Computed values

compound & case & functional & remark & minimum energy thermochemically required for the reaction at 0 K [eV] \\
\hline
the gas-phase dissociative ionization e⁻ + HNMe2 → NHMe + CH3⁺ + 2 e⁻ & parent molecule: dimethylamine & ωB97M-V//ωB97X-D3(BJ) & - & 13.17 \\
gas-phase dissociative electron attachment e⁻ + AsEt → As + C2H5⁻ & - & CCSD(T)//ωB97X-D3(BJ) & not checked against measurements & 2.37 \\
electron-attachment-induced cleavage of vapor-phase ZrOF2 into neutral ZrF2 and the atomic oxygen anion & - & ωB97M-V//ωB97X-D3(BJ) & not checked against measurements; a ground state's spin is unsure & 6.00 \\
gas-phase dissociative ionization e⁻ + InH3(NMe3) → InH3 + NMe3⁺ + 2 e⁻ & - & CCSD(T)//ωB97X-D3(BJ) & not checked against measurements & 8.82 \\
ion-pair production in the gas phase (e + AlFBr → AlBr⁺ + F⁻ + e) & - & PBE0-D3(BJ)//ωB97X-D3(BJ) & not checked against measurements & 10.34 \\
electron-attachment-induced cleavage of vapor-phase BCl3(AsH3) into neutral BCl2(AsH3) and the atomic chlorine anion & - & ωB97M-V//ωB97X-D3(BJ) & not checked against measurements & 1.12 \\
gas-phase ion-pair formation e⁻ + styrene → C8H7⁺ (SMILES [CH]=Cc1ccccc1) (rearranged) + H⁻ + e⁻ & - & ωB97M-V//ωB97X-D3(BJ) & not checked against measurements & 10.22 \\
gas-phase dissociative ionization e⁻ + Mo(NtBu)H → MoH⁺ + NtBu + 2 e⁻ & - & r2SCAN-D4//ωB97X-D3(BJ) & not checked against measurements & 11.85 \\